DFT results

PET-OMat-S+D3(BJ) (machine-learned potential) run on C₄Hf₂SiZr in P3m1, No. 156, B_{Si}, 1 in 4 finished: substitutional energy = 1.72 eV
hybrid DFT (HSE06) run on Al₂Cu₈NiRu in P3m1, No. 156, Pt_{Ni}, 1 in 4 finished: substitutional energy = -0.69 eV
vdW-DF2 run on Cd6SeTe5 in P1, Br substituting for Se, 1 in 4 (remark: doubtful: it includes the strain energy of another functional's geometry) finished: substitutional energy = -0.16 eV
DFT (PBEsol) run on As₂Cs₃Li₃ in R3̄m, No. 166, Te_{As}, 1 in 8 (remark: doubtful) finished: substitutional energy = -0.56 eV